First-principles data

| Crystal | System | Method | Remark | Result |
|---|---|---|---|---|
| a-Ga-Zn-O (cation ratio Ga:Zn = 1:2) | Ga atom (bonded to 4 O; 3.21 Å from the defect) at an O vacancy (charge +2; the missing O was bonded to 1 Ga and 2 Zn; nearest metals Zn at 1.9 Å, Ga at 2.2 Å, Zn at 2.6 Å, Ga at 3.2 Å and Ga at 3.9 Å) | HSE06 on r2SCAN geometries | such values missed their lab check; a learned potential made the glass; includes a lasting rearrangement of the glass | ⁷¹Ga quadrupole coupling constant (C_Q) -19.0 MHz |
| a-In-Ga-O (cation ratio In:Ga = 1:5) | Ga atom (bonded to 5 O; to 4 O without the defect; 3.79 Å from the defect) at an O vacancy with two H 3.9 and 4.1 Å away (charge 0; as two H on metals; the missing O was bonded to 3 Ga; the metals nearest to the vacant site are Ga at 2.1 Å, Ga at 2.1 Å, Ga at 2.8 Å, Ga at 2.9 Å and Ga at 2.9 Å) | HSE06 on r2SCAN geometries | such values missed their lab check; a learned potential made the glass; includes a lasting rearrangement of the glass | ⁷¹Ga quadrupole coupling constant (C_Q) 16.7 MHz |
| amorphous Ga-Zn oxide (Ga:Zn = 2:1) | Ga atom (bonded to 4 O at 1.85 to 1.89 Å), defect-free, quenched sample 8 | HSE06 on r2SCAN geometries | such values missed their lab check; a learned potential made the glass | ⁷¹Ga quadrupole coupling constant (C_Q) 13.9 MHz |
| amorphous Ga-Zn oxide (Ga:Zn = 5:1) | Ga atom (bonded to 4 O; 3.44 Å from the defect) at interstitial H (charge -1; as a hydroxyl; nearest metals Ga at 2.4 Å, Ga at 2.5 Å, Ga at 2.6 Å, Ga at 3.1 Å and Ga at 3.2 Å) | HSE06 on r2SCAN geometries | such values missed their lab check; a learned potential made the glass; metals trap two of the electrons; includes a lasting rearrangement of the glass | ⁷¹Ga quadrupole coupling constant (C_Q) -11.0 MHz |
| a-Ga-Zn-O (cation ratio Ga:Zn = 1:5) | Ga atom (bonded to 4 O; 3.88 Å from the defect) at interstitial H (charge -1; as a hydroxyl; nearest metals Zn at 2.5 Å, Zn at 2.5 Å, Zn at 3.3 Å, Zn at 3.4 Å and Zn at 3.6 Å) | LAK on r2SCAN geometries | such values missed their lab check; a learned potential made the glass; it may ionize in a larger cell; metals trap two of the electrons, and in HSE06 such forms are almost never as stable as charge +1; the sign means little, as η is near 1 | ⁷¹Ga quadrupole coupling constant (C_Q) -12.5 MHz |
| amorphous multicomponent oxide with In, Ga and Zn cations in a mole ratio of 2:3:1 | Ga atom (bonded to 4 O; to 5 O without the defect; 3.05 Å from the defect) at an O vacancy holding one H (charge -1; as H on metal; the missing O was bonded to 1 In and 2 Ga; nearest metals Ga at 1.7 Å, In at 1.8 Å, Ga at 2.1 Å, Ga at 3.0 Å and Ga at 3.5 Å) | r2SCAN | such values missed their lab check; a learned potential made the glass; the structure isn't a minimum in HSE06; metals trap two of the electrons, and in HSE06 such forms are almost never as stable as charge +1; includes a lasting rearrangement of the glass | ⁷¹Ga quadrupole coupling constant (C_Q) 12.3 MHz; electric field gradient asymmetry parameter 0.48 |
| amorphous In-Ga-Zn oxide (In:Ga:Zn = 2:1:1) | Ga atom (bonded to 4 O at 1.81 to 1.93 Å), defect-free, quenched sample 8 | HSE06 on r2SCAN geometries | such values missed their lab check; a learned potential made the glass | ⁷¹Ga quadrupole coupling constant (C_Q) 18.6 MHz |
| amorphous In-Ga-Zn oxide (In:Ga:Zn = 1:2:1) | Ga atom (bonded to 4 O; 3.87 Å from the defect) at an O vacancy holding one H (charge +1; as H on metal; the missing O was bonded to 1 In, 1 Ga and 1 Zn; nearest metals Ga at 1.8 Å, Zn at 2.3 Å, In at 2.6 Å, Ga at 3.2 Å and Zn at 3.3 Å) | LAK on r2SCAN geometries | such values missed their lab check; a learned potential made the glass | ⁷¹Ga quadrupole coupling constant (C_Q) 22.0 MHz |